DFT results

Rb<sub>2</sub>PbBe<sub>2</sub>F<sub>8</sub> (rubidium lead beryllium fluoride) (R-3m); DFT (r2SCAN); electrons per atom (filled shells, Rb 4p) 6.0; band centre from the valence band top (filled shells, Rb 4p) -7.23 eV; electrons per atom (filled shells, Pb 6s) 1.9; band centre from the valence band top (filled shells, Pb 6s) -3.94 eV; electrons per atom (filled shells, Pb 6p) 0.6; band centre from the valence band top (filled shells, Pb 6p) -2.61 eV
CuPO<sub>3</sub>F·2H<sub>2</sub>O (P2<sub>1</sub>/c); r²SCAN+U+rVV10; electrons per atom (filled shells, Cu 3d) 9.2; band centre from the valence band top (filled shells, Cu 3d) -2.99 eV; electrons per atom (filled shells, H 1s) 0.4; band centre from the valence band top (filled shells, H 1s) -7.00 eV; electrons per atom (filled shells, P 3p) 1.0; band centre from the valence band top (filled shells, P 3p) -5.39 eV
YbAgGe (P-62m); DFT (r2SCAN); electrons per atom (filled shells, Yb 5d) 2.0; band centre from the Fermi level (filled shells, Yb 5d) -3.16 eV; electrons per atom (filled shells, Yb 4f) 13.6; band centre from the Fermi level (filled shells, Yb 4f) -0.72 eV; electrons per atom (filled shells, Ag 4d) 9.7; band centre from the Fermi level (filled shells, Ag 4d) -4.93 eV
AcAlTeO<sub>6</sub> (P-31c); DFT (r2SCAN); electrons per atom (filled shells, Al 3p) 0.6; band centre from the valence band top (filled shells, Al 3p) -3.24 eV; electrons per atom (filled shells, Ac 6d) 0.9; band centre from the valence band top (filled shells, Ac 6d) -2.42 eV; electrons per atom (filled shells, Ac 5f) 0.4; band centre from the valence band top (filled shells, Ac 5f) -1.81 eV
Ag3FeO4 (I-42m); r²SCAN+U; electrons per atom (filled shells, Ag 4d) 9.7; band centre from the Fermi level (filled shells, Ag 4d) -2.68 eV; electrons per atom (filled shells, Fe 3d) 5.7; band centre from the Fermi level (filled shells, Fe 3d) -5.49 eV; electrons per atom (filled shells, O 2p) 5.1; band centre from the Fermi level (filled shells, O 2p) -3.43 eV
TaCuSi<sub>2</sub> (tantalum copper silicide) (P4/nmm); DFT (r2SCAN); electrons per atom (filled shells, Ta 5d) 4.5; band centre from the Fermi level (filled shells, Ta 5d) -3.31 eV; electrons per atom (filled shells, Cu 3d) 9.7; band centre from the Fermi level (filled shells, Cu 3d) -4.35 eV; electrons per atom (filled shells, Si 3p) 2.9; band centre from the Fermi level (filled shells, Si 3p) -4.66 eV
Cr-Ni-Zn compound CrNi<sub>12</sub>Zn<sub>3</sub> (P4/mmm); DFT (r2SCAN); electrons per atom (filled shells, Cr 3d) 5.1; band centre from the Fermi level (filled shells, Cr 3d) -2.59 eV; electrons per atom (filled shells, Ni 3d) 8.9; band centre from the Fermi level (filled shells, Ni 3d) -1.98 eV; electrons per atom (filled shells, Zn 3d) 10; band centre from the Fermi level (filled shells, Zn 3d) -7.26 eV
Ca<sub>20</sub>Ge<sub>9</sub>Si<sub>3</sub>O<sub>44</sub> (P1); DFT (r2SCAN); electrons per atom (filled shells, O 2p) 5.2; band centre from the valence band top (filled shells, O 2p) -1.90 eV
EuNi<sub>2</sub>As<sub>2</sub> (europium nickel arsenide) (I4/mmm); DFT (r2SCAN); electrons per atom (filled shells, Eu 5d) 1.9; electrons per atom (filled shells, Eu 4f) 6.8; band centre from the Fermi level (filled shells, Eu 4f) -0.40 eV; electrons per atom (filled shells, Ni 3d) 8.9; band centre from the Fermi level (filled shells, Ni 3d) -2.03 eV; electrons per atom (filled shells, As 4s) 1.5
Sc-Co compound Sc<sub>3</sub>Co<sub>2</sub> (P-3m1); DFT (r2SCAN); electrons per atom (filled shells, Sc 3d) 1.9; band centre from the Fermi level (filled shells, Sc 3d) -1.39 eV; electrons per atom (filled shells, Co 3d) 8.0; band centre from the Fermi level (filled shells, Co 3d) -1.45 eV
EuRhSi3 (I4mm); DFT (r2SCAN); electrons per atom (filled shells, Si 3p) 2.6; band centre from the Fermi level (filled shells, Si 3p) -3.76 eV
Y<sub>2</sub>VCoSi<sub>2</sub>C (Cm); DFT (r2SCAN); electrons per atom (filled shells, Y 4d) 2.1; electrons per atom (filled shells, V 3d) 4.0; band centre from the Fermi level (filled shells, V 3d) -2.03 eV; electrons per atom (filled shells, Co 3d) 7.9; band centre from the Fermi level (filled shells, Co 3d) -2.05 eV; electrons per atom (filled shells, Si 3p) 3.1
CaZr(SO<sub>4</sub>)<sub>3</sub> (R3c); DFT (r2SCAN); electrons per atom (filled shells, Zr 4d) 1.7; band centre from the valence band top (filled shells, Zr 4d) -4.46 eV; electrons per atom (filled shells, S 3p) 1.2; band centre from the valence band top (filled shells, S 3p) -6.06 eV; electrons per atom (filled shells, O 2p) 4.9; band centre from the valence band top (filled shells, O 2p) -2.81 eV
Ca-Ag-Sn compound Ca<sub>4</sub>Ag<sub>3</sub>Sn (R-3m); DFT (r2SCAN); electrons per atom (filled shells, Ag 4d) 9.9; band centre from the Fermi level (filled shells, Ag 4d) -5.02 eV; electrons per atom (filled shells, Sn 5s) 1.7; band centre from the Fermi level (filled shells, Sn 5s) -7.24 eV; electrons per atom (filled shells, Sn 5p) 4.2; band centre from the Fermi level (filled shells, Sn 5p) -1.73 eV
Ba-Au-Sn compound Ba<sub>2</sub>Au<sub>2</sub>Sn (C2/c); DFT (r2SCAN); electrons per atom (filled shells, Ba 5p) 6.0; band centre from the Fermi level (filled shells, Ba 5p) -14.17 eV; electrons per atom (filled shells, Au 5d) 9.8; band centre from the Fermi level (filled shells, Au 5d) -4.59 eV; electrons per atom (filled shells, Sn 5s) 1.7; band centre from the Fermi level (filled shells, Sn 5s) -7.07 eV
Zr<sub>4</sub>AlC<sub>2</sub>S (P-6m2); DFT (r2SCAN); electrons per atom (filled shells, Zr 4d) 2.9; band centre from the Fermi level (filled shells, Zr 4d) -2.86 eV; electrons per atom (filled shells, Al 3p) 2.2; band centre from the Fermi level (filled shells, Al 3p) -1.83 eV; electrons per atom (filled shells, C 2p) 3.3; band centre from the Fermi level (filled shells, C 2p) -3.25 eV
Na<sub>2</sub>AgNiO<sub>4</sub> (sodium silver nickel oxide) (P2/m); r²SCAN+U; electrons per atom (filled shells, Ag 4d) 9.1; band centre from the valence band top (filled shells, Ag 4d) -4.93 eV; electrons per atom (filled shells, Ni 3d) 8.1; band centre from the valence band top (filled shells, Ni 3d) -3.47 eV; electrons per atom (filled shells, O 2p) 5.1; band centre from the valence band top (filled shells, O 2p) -2.93 eV
Zr<sub>2</sub>W<sub>4</sub>Al<sub>3</sub>C<sub>3</sub> (zirconium tungsten aluminum carbide) (C2/c); DFT (r2SCAN); electrons per atom (filled shells, Zr 4d) 3.0; band centre from the Fermi level (filled shells, Zr 4d) -2.90 eV; electrons per atom (filled shells, W 5d) 4.9; band centre from the Fermi level (filled shells, W 5d) -3.65 eV; electrons per atom (filled shells, Al 3p) 2.4; band centre from the Fermi level (filled shells, Al 3p) -3.67 eV
Ba<sub>2</sub>CePoO<sub>6</sub> (R-3); DFT (r2SCAN); electrons per atom (filled shells, Po 6p) 1.7; band centre from the valence band top (filled shells, Po 6p) -4.90 eV; electrons per atom (filled shells, O 2p) 5.0; band centre from the valence band top (filled shells, O 2p) -2.60 eV
ZnMoO4·H2O (C2/c); DFT (r2SCAN); electrons per atom (filled shells, Zn 3d) 9.9; band centre from the valence band top (filled shells, Zn 3d) -3.95 eV; electrons per atom (filled shells, Mo 4d) 3.4; band centre from the valence band top (filled shells, Mo 4d) -3.80 eV; electrons per atom (filled shells, O 2p) 4.9; band centre from the valence band top (filled shells, O 2p) -2.60 eV
Sc-Nb-Rh compound Sc<sub>2</sub>NbRh<sub>5</sub> (Pbam); DFT (r2SCAN); electrons per atom (filled shells, Sc 3d) 1.8; band centre from the Fermi level (filled shells, Sc 3d) -2.59 eV; electrons per atom (filled shells, Nb 4d) 3.9; band centre from the Fermi level (filled shells, Nb 4d) -3.40 eV; electrons per atom (filled shells, Rh 4d) 8.3; band centre from the Fermi level (filled shells, Rh 4d) -2.66 eV
CsInAl<sub>2</sub>Cl<sub>8</sub> (cesium indium aluminum chloride) (R-3); r²SCAN+rVV10; electrons per atom (filled shells, Cl 3p) 5.5; band centre from the valence band top (filled shells, Cl 3p) -2.35 eV
C16H26O2S2 (P-1); r²SCAN+rVV10; electrons per atom (filled shells, C 2p) 3.0; band centre from the valence band top (filled shells, C 2p) -4.69 eV; electrons per atom (filled shells, H 1s) 0.7; band centre from the valence band top (filled shells, H 1s) -4.90 eV; electrons per atom (filled shells, O 2p) 4.8; band centre from the valence band top (filled shells, O 2p) -2.61 eV
Cu<sub>6</sub>MnWSe<sub>8</sub> (copper manganese tungsten selenide) (P-4m2); DFT (r2SCAN); electrons per atom (filled shells, Se 4p) 4.6; band centre from the Fermi level (filled shells, Se 4p) -3.82 eV
C<sub>8</sub>H<sub>34</sub>Co<sub>4</sub>N<sub>4</sub>O<sub>18</sub>P<sub>6</sub> (P-1); r²SCAN+rVV10; electrons per atom (filled shells, C 2p) 2.9; band centre from the valence band top (filled shells, C 2p) -6.43 eV; electrons per atom (filled shells, P 3p) 1.5; band centre from the valence band top (filled shells, P 3p) -6.97 eV; electrons per atom (filled shells, O 2p) 5.1; band centre from the valence band top (filled shells, O 2p) -4.50 eV
Y2FeIrAl4 (Amm2); DFT (r2SCAN); electrons per atom (filled shells, Y 4d) 2.1; band centre from the Fermi level (filled shells, Y 4d) -2.31 eV; electrons per atom (filled shells, Fe 3d) 6.8; band centre from the Fermi level (filled shells, Fe 3d) -2.30 eV; electrons per atom (filled shells, Ir 5d) 8.2; band centre from the Fermi level (filled shells, Ir 5d) -3.07 eV
Gd(OH)S (P2<sub>1</sub>/m); DFT (r2SCAN); electrons per atom (filled shells, Gd 5d) 1.5; band centre from the valence band top (filled shells, Gd 5d) -3.30 eV; electrons per atom (filled shells, Gd 4f) 7.1; band centre from the valence band top (filled shells, Gd 4f) -3.73 eV; electrons per atom (filled shells, O 2p) 4.9; band centre from the valence band top (filled shells, O 2p) -4.26 eV
Pd<sub>8</sub>InGe<sub>2</sub> (palladium indium germanide) (C2/m); DFT (r2SCAN); electrons per atom (filled shells, Pd 4d) 9.3; band centre from the Fermi level (filled shells, Pd 4d) -2.87 eV; electrons per atom (filled shells, In 5s) 1.2; band centre from the Fermi level (filled shells, In 5s) -6.18 eV; electrons per atom (filled shells, In 5p) 2.0; band centre from the Fermi level (filled shells, In 5p) -3.41 eV
MgFeRh<sub>2</sub>C (magnesium iron rhodium carbide) (P4/mmm); DFT (r2SCAN); electrons per atom (filled shells, Fe 3d) 6.6; band centre from the Fermi level (filled shells, Fe 3d) -3.12 eV; electrons per atom (filled shells, Rh 4d) 8.3; band centre from the Fermi level (filled shells, Rh 4d) -3.07 eV; electrons per atom (filled shells, C 2p) 3.4; band centre from the Fermi level (filled shells, C 2p) -5.87 eV
La2ScCrSe6 (P21/c); DFT (r2SCAN); electrons per atom (filled shells, La 5d) 1.7; electrons per atom (filled shells, La 4f) 0.2; band centre from the valence band top (filled shells, La 4f) -1.53 eV; electrons per atom (filled shells, Sc 3d) 1.7; electrons per atom (filled shells, Cr 3d) 4.7; band centre from the valence band top (filled shells, Cr 3d) -2.33 eV
KNa2GdBr6 (R3, No. 146); r²SCAN+rVV10; electrons per atom (filled shells, K 3p) 6.0; band centre from the valence band top (filled shells, K 3p) -11.58 eV; electrons per atom (filled shells, Gd 5d) 1.7; electrons per atom (filled shells, Gd 4f) 7.1; band centre from the valence band top (filled shells, Gd 4f) -3.52 eV; electrons per atom (filled shells, Br 4p) 5.6
V-Pd-Sn compound VPd<sub>9</sub>Sn<sub>2</sub> (P4/mmm); DFT (r2SCAN); electrons per atom (filled shells, V 3d) 3.6; band centre from the Fermi level (filled shells, V 3d) -1.99 eV; electrons per atom (filled shells, Pd 4d) 9.3; band centre from the Fermi level (filled shells, Pd 4d) -3.00 eV; electrons per atom (filled shells, Sn 5s) 1.4; band centre from the Fermi level (filled shells, Sn 5s) -7.78 eV